Simulation summary

According to WC, the Cu2Pd5(100) surface in C2/m (16.4 Å thick film) has a density of states within about 0.2 eV of the Fermi energy of 1.308 states/eV per atom.